Simulation summary

pristine W(110), hexafluoroacetylacetone (enol) adsorbed, lateral cell area: 1.13 nm² by r2SCAN+rVV10 -> shortest O–W distance between the molecule and the surface (O in the molecule, W in the surface) 2.00 Å, shortest C–W distance between the molecule and the surface (C in the molecule, W in the surface) 2.18 Å, shortest F–W distance between the molecule and the surface (F in the molecule, W in the surface) 2.53 Å, max. Δd/d_0 of the molecule's O-C bonds on adsorption 14 %, net Bader charge of the adsorbed molecule -1.67 e